DFT results

DFT-LDA run on NaCl-type GaN with 4.17% Sr and 4.17% Hf substitution on the cation sublattice, σ = 0, single SQS configuration, Ga₄₄Sr₂Hf₂N₄₈ (remark: the same calculation in r2SCAN+rVV10 missed its lab check) finished: total energy relative to the wurtzite structure = 739.5 meV per formula unit
HSE06-D3(BJ)//r2SCAN+rVV10 run on α-quartz SiO2(0001) with 9.7 F per nm², etch step (*O)SiF3 + CH3F(g) → *OCH3 + SiF4(g) (CH3F breaking the last Si-O back bond; once the site has reacted with 1 HF), 1.44 nm² cell (remark: one edge is a state of the slab's back; other bonds change too) finished: calculated HOMO–LUMO gap of the thin slab after the step (including surface states, any gaseous product removed) = 7.27 eV, vacuum-referenced energy of the slab's highest occupied state after reaction and desorption of any volatile product = -9.46 eV, E_LUMO of the reacted slab (E_vac = 0, any gas product removed) = -2.19 eV
HSE06 hybrid DFT run on interstitial H near the SiO₂/Al₀.₂₅Ga₀.₇₅N interfaces on both polar faces, depth 4.8 Å in Al₀.₂₅Ga₀.₇₅N from interface 2 (N-polar (0001̄) Al₀.₂₅Ga₀.₇₅N/SiO₂), q = +1: bonded to 1 N, q = -1: bonded to 3 Al (remark: one site in one model; this method missed its lab check; includes rebonding) finished: total mass-weighted displacement, +1/-1 = 7.4 amu^½ Å
r2SCAN+rVV10//rev-vdW-DF2 run on bulk solid Bi(O₂CCF₃)₃, molecules joined by long bonds, space group P21/c, 4 formula units per primitive cell (remark: the same calculation in rev-vdW-DF2 missed its lab check on differences between like compounds; melting and decomposition are ignored; a very soft mode may overstate the entropy and pressure) finished: base-10 logarithm of the vapor pressure in Pa at 25 °C = -13.4, base-10 logarithm of the vapor pressure in Pa at 175 °C = -2.8, base-10 logarithm of the vapor pressure in Pa at 225 °C = -0.8, base-10 logarithm of the vapor pressure in Pa at 275 °C = 0.9, sublimation point at 1 Torr = 591 K
HSE06 on r2SCAN geometries run on amorphous InGaZnO₄ generated with a cooling rate of 270 K/ps, O atom (bonded to 2 Ga and 1 Zn; 3.41 Å from the defect) at an O vacancy with one H 3.5 Å away (charge -1; as H on metal; the missing O was bonded to 1 In and 3 Zn; the metals nearest to the vacant site are In at 1.6 Å, In at 1.8 Å, Zn at 2.0 Å, Zn at 3.6 Å and In at 3.9 Å) (remark: such values missed their lab check; a learned potential made the glass; metals trap two of the electrons, and in HSE06 such forms are almost never as stable as charge +1; includes a lasting rearrangement of the glass) finished: C_Q(¹⁷O) = 5.75 MHz
ωB97M-V/SMD//B3LYP-D4 run on Si-C bond cleavage of the SiF₃-CH₂Cl cluster by the OH⁻ anion in aqueous solution (pristine or plasma-exposed low-k film model), explicit solvation by 3 further H2O, 1 mol dm⁻³ etchant, by an associative mechanism (remark: this method missed its lab check) finished: activation free energy at 25 °C (largest rise from the reactants or any earlier minimum) = 125.4 kJ mol⁻¹, log10 of the pseudo-first-order Eyring rate constant per bond in s⁻¹ at 25 °C and 1 mol/L etchant = -9.2, common logarithm of the per-bond second-order rate constant k2 in L mol⁻¹ s⁻¹ (Eyring theory, 25 °C, infinite dilution) = 3.1
rev-vdW-DF2 run on O at a subsurface interstitial site of Al-terminated RuAl(100), least strongly bound atom of the O adlayer (5.6 nm⁻², 4 per cell), lowest-energy site at a depth of 2.15 to 4.3 Å, other adatoms remaining on the surface (remark: this method missed its lab check on pure metals) finished: relative energy vs. surface O = 2.70 eV
r2SCAN meta-GGA run on amorphous oxide with a metal composition of In:Ga:Zn = 1:1:4, In atom (neighbours O at 2.08, 2.08, 2.10, 2.22 and 2.38 Å; nearest metal Zn at 3.00 Å; 2.56 Å from the defect) at an O vacancy (charge +2; the missing O was bonded to 1 In, 1 Ga and 2 Zn; nearest metals Zn at 2.1 Å, Zn at 2.3 Å, Ga at 2.3 Å, In at 2.6 Å and Ga at 2.9 Å) (remark: such values missed their lab check, which had only other elements; a learned potential made the glass) finished: ¹¹⁵In nuclear quadrupole coupling constant (C_Q) = 326 MHz, quadrupole asymmetry parameter η = 0.34
HISS run on rutile TiO2 in P42/mnm, Mn on Ti's site, net spin 4 μB at charge -1 and 5 μB at charge -2 (remark: depends on the cell's size; the host also self-traps holes; from an extrapolated curve; such barriers missed their lab check, and real ones can be far lower) finished: classical barrier for hole capture at charge state -2 (configuration-coordinate diagram) = 0.29 eV
rev-vdW-DF2 run on Al(CH3)3 adsorbed on Mo(321) precovered with 7.2 CH3 per nm², 1.11 nm² cell (remark: this method missed its lab check on clean surfaces; it may split as it lands; an adsorbed state may be short-lived; the search may have missed a lower arrangement of the layer; it binds differently on the clean surface) finished: change in adsorbate binding energy from the clean surface (positive = weakened, negative = strengthened) = 1.85 eV
B3LYP-D4/C-PCM with no outer waters run on [Zn(C₃H₄N₂)₃(H₂O)₃]²⁺(aq), octahedral, singlet, ligand bound by 3 ring N, protonated at ring N ×3; ligand, in any protonation state: imidazole finished: distance from the most positive H to its bonded O atom = 0.971 Å, ZPVE = 766.8 kJ mol⁻¹, CN of Zn = 6
r2SCAN meta-GGA run on amorphous oxide with a metal composition of In:Ga:Zn = 1:2:1, O atom (bonded to 1 In, 1 Ga and 1 Zn; 3.24 Å from the defect) at an O vacancy (charge 0; the missing O was bonded to 1 In and 2 Ga; nearest metals Ga at 1.6 Å, In at 1.9 Å, Ga at 2.4 Å, Zn at 2.8 Å and In at 3.6 Å) (remark: such values missed their lab check; a learned potential made the glass) finished: C_Q(¹⁷O) = 6.44 MHz, quadrupole asymmetry parameter η = 0.45
r2SCAN+rVV10 run on bare InAs(110), Hf atom (in C6H18HfN3; bonded to 3 N, and to As of the surface) of the adsorbed product of the step Hf(NMe2)4 → Hf(NMe2)3* + NMe2*, coverage 0.64 per nm² (remark: the product may have lower forms) finished: shortest Hf–N bond = 2.00 Å, longest Hf–N bond length = 2.02 Å, distance from adsorbate Hf to the bonded surface As atom = 2.73 Å, height above the topmost non-hydrogen atom of the adsorbate-free surface = 2.2 Å
LAK on r2SCAN geometries run on amorphous Ga-Zn oxide (Ga:Zn = 2:1), O atom (bonded to 3 Ga; to 3 Ga and 1 Zn without the defect; 3.50 Å from the defect) at an O vacancy (charge +2; the missing O was bonded to 3 Ga; nearest metals Ga at 2.5 Å, Ga at 3.3 Å, Zn at 3.3 Å, Zn at 3.4 Å and Ga at 3.5 Å) (remark: such values missed their lab check; a learned potential made the glass; includes a lasting rearrangement of the glass) finished: C_Q(¹⁷O) = 4.12 MHz
GGA-PBEsol run on Mg hopping along the Ir/TiN coincidence interface (Ir(111) ∥ TiN(111), Ti-terminated), 16:13 heterointerface supercell, azimuthal angle 13.9°, misfit strain of 0.8% and 0.8% accommodated in TiN (remark: the same calculation in r2SCAN missed its lab check; an idealized interface; metastable, as the host can rebuild around the defect) finished: energy change on segregation from the lowest-energy site in bulk Ir (negative if energetically favourable) = -0.14 eV
r2SCAN ΔSCF on HSE06 geometries run on SiO₂-covered Si(001), O atom (bonded to 2 Si at 1.58 to 1.68 Å with an angle of 159°; 2.6 Å from the defect's centre; 0.6 Å into the amorphous SiO2 from the interface) at a regular Si-Si bond with added F (charge +1; 0.2 Å into the amorphous SiO2 from the interface) in a stack (remark: atoms' shifts narrowly missed their lab check; one small model of the interface) finished: core-level shift (CLS) of O 1s from its mean binding energy inside the pristine (defect-free) amorphous SiO₂ = 0.37 eV
HISS run on V_O + H near the interface of m-HfO₂(001) on amorphous SiO₂, at a depth of 0.2 Å in monoclinic HfO₂ from interface 1 (remark: one site in one model; the passivant doesn't stay bonded at the defect; the defect moves or rebonds away from this site; includes a wider rearrangement of the stack; its depth differs with its charge; the same calculation in HSE06 missed its lab check) finished: thermodynamic transition level ε(+3/+1) referenced to the valence band maximum of monoclinic HfO₂ = 4.12 eV
PBEsol on rescaled r2SCAN geometries run on TiSi₂ (titanium disilicide) in Fddd, unsupported 2.98-nm-thick nanosheet with (001) faces, made, thickness of 14 atomic layers, top surface covered by an ordered layer of adsorbed fluorine at 5.1 atoms nm⁻², lattice parameters ordered a < b < c finished: Fermi-level DOS normalized per conductor atom = 0.396 states/(eV atom)
r2SCAN on HSE06 geometries run on m-zirconium(IV) oxide, Ru-on-Zr substitution, charge -3, spin 1/2, about C1 symmetry, nucleus: Zr with 7 O at 2.12 to 2.30 Å and 1 Ru at 2.68 Å, 2.68 Å from the atom with the most spin (remark: hardly checked against measurements for such a metal; this charge is never the stable one; the isotropic part is numerically unsure by about 3 MHz; the isotropic part lacks core polarization; in a test radical the isotropic part was over 25% off the all-electron value) finished: ⁹¹Zr Fermi contact term A_iso = 1.32 MHz
r2SCAN on HSE06 geometries run on α-aluminum(III) oxide, Ta interstitial, charge +1, spin 1, about S6 symmetry, nucleus: Al with 6 O at 1.79 to 2.23 Å, 2.3 Å from the atom with the most spin, mean of 2 alike (remark: the isotropic part lacks core polarization) finished: a_iso(²⁷Al) = -26.1 MHz, b(²⁷Al) = (A∥ − A_iso)/2 = 0.24 MHz
GGA-PBEsol run on perovskite SrTiO₃:Nd,Al (3 Nd_Sr + 3 Al_Ti per 8 f.u.), single-domain crystal at 0 K modeled by one zero-stress SQS, strain held fixed, space group P1, pseudocubic lattice constants a ≤ b ≤ c (remark: the same calculation in r2SCAN+rVV10 missed its lab check; the cell is polar, so this may be a frozen ferroelectric's response; omits the quantum motion that keeps real SrTiO3 non-polar) finished: smallest eigenvalue of the static dielectric tensor = 45.8, intermediate principal static relative permittivity = 120, maximum static dielectric eigenvalue ε_max = 152
GGA-PBEsol run on diffusion of the pair of substitutional S and a vacancy on Co sites along the coincidence interface of Si-terminated CoSi2(111) with β-Si3N4(0001), 4:1 heterointerface supercell, azimuthal angle 0°, misfit strain of -1.2% and -1.2% accommodated in Si₃N₄ (remark: the same calculation in r2SCAN missed its lab check; an idealized interface; may depend on the cell's width; depends on the coverage, as the cell is narrow) finished: energy change on moving the defect from bulk CoSi₂ to the boundary (negative if energetically favourable) = -0.70 eV
PBE0-D3(BJ)/SMD//B3LYP-D4 run on Si(OH)₂F–OSi(OH)₃ + H2O (aqueous Si–O cleavage, SiO₂ cluster model), +4 explicit H2O, pure H2O, associative, not the lowest path found (remark: this method missed its lab check) finished: activation free energy at 25 °C (largest rise from the reactants or any earlier minimum) = 57.7 kJ mol⁻¹
r2SCAN meta-GGA run on Ti2AlN in P63/mmc, Ir migration by the vacancy mechanism, on Al's site, paired with a vacancy of Al (remark: this method missed its lab check; diffusion in real samples may be far faster) finished: Q with thermal equilibrium vacancies (relative to bulk Al) = 4.15 eV
RPBE ΔSCF on r2SCAN+rVV10 geometries run on clean Ru(0001) surface, C atom (bonded to O and 2 C, and to Ru of the surface; C-O 1.39 Å, C-C 1.46 to 1.51 Å, C-surface Ru 2.32 Å; one of 2 alike) of intact adsorbed Ru(acac)3, areal coverage of 0.63 per square nanometer (remark: its lab check passed, but had no case like this; partly dissociated, with a bond stretched by over 18%) finished: C 1s core-level binding energy (CLBE, Fermi-level reference, aligned to one measured peak) = 285.23 eV
RPBE run on Si transport along the symmetric Σ13 (510)[001] tilt grain boundary in bcc W (remark: the same calculation in r2SCAN missed its lab check) finished: activation energy Q for diffusion parallel to [001], incl. any defect formation = 3.35 eV
HSE06 on r2SCAN geometries run on a-Ga-Zn-O (cation ratio Ga:Zn = 1:2), O atom (bonded to 1 Ga and 2 Zn; 3.58 Å from the defect) at interstitial H (charge +1; as a hydroxyl; nearest metals Zn at 2.4 Å, Ga at 2.4 Å, Zn at 2.5 Å, Zn at 2.7 Å and Ga at 2.9 Å) (remark: such values missed their lab check; a learned potential made the glass) finished: C_Q(¹⁷O) = 5.94 MHz
HSE06 hybrid DFT run on near-interfacial O_i defect in an a-HfO₂/a-Al₂O₃ stack, distance to interface 2 = 5.1 Å, in a-Al₂O₃, CN(O) = 2 at q = +2, CN(Al) = 3 at q = -2 (remark: one site in one model; the defect moves or rebonds away from this site; its depth differs with its charge; this method missed its lab check) finished: U_eff (q = +1) = -0.48 eV, U_eff (q = 0) = 1.53 eV
r2SCAN meta-GGA run on a Ga dangling bond (backed by three N) with added NH2 near the interface of Al2O3 on Al0.25Ga0.75N(0001), 0.8 Å into the Al0.25Ga0.75N from interface 1, the Ga face, (0001), of Al0.25Ga0.75N against Al2O3 (remark: one site in one model; the site was built around H, so may be tight; a lower structure may be missing; the passivant also bonds to other atoms; its depth differs with its charge; not checked against measurements) finished: E_bind (>0 = bound) relative to free NH₂•, charge 0 before and after = 3.20 eV, energy to remove the bound NH₂ as a free radical, with EF at mid-gap of Al₀.₂₅Ga₀.₇₅N = 2.34 eV, binding energy (bound if positive) w.r.t. the free NH₂ radical, n-type limit with EF at the CBM of Al₀.₂₅Ga₀.₇₅N = 3.12 eV
TASK on r2SCAN geometries run on Zn2SnO4 (P4122) with Hf on 12.5% of the Zn sites (3.1×10²¹ cm⁻³), periodic array of neutral dopants, site beside 6 O, at the undoped r2SCAN lattice, site symmetry 1, no spin-orbit coupling (remark: not checked against measurements; another form is close in energy, and other methods may prefer it; the conduction band edge is ill-defined) finished: E(lowest split CBM level, doped) − E_CBM(undoped) = -1.124 eV, Bloch spectral weight of the lowest-lying level of the split CB edge = 57 %, ΔEC on doping, 2nd-lowest sublevel of the split edge = 0.965 eV, spectral weight of the second-lowest level of the split conduction band edge = 36 %
B2GP-PLYP-D3(BJ)//ωB97X-D3(BJ) run on gaseous AsMe2(OtBu), name: (tert-butoxy)dimethylarsine (remark: not checked against measurements) finished: vertical IP = 8.46 eV, adiabatic ionization potential = 7.88 eV
HSE06 hybrid DFT run on V_O–2H complex near the o-Hf₀.₅Zr₀.₅O₂(100)/a-SiO₂ interface, in the amorphous SiO₂, 5.7 Å away from interface 1 (remark: one site in one model; one charge is only metastable; includes a wider rearrangement of the stack; this method missed its lab check) finished: Et − EV (+2/+1, o-Hf₀.₅Zr₀.₅O₂) = 5.77 eV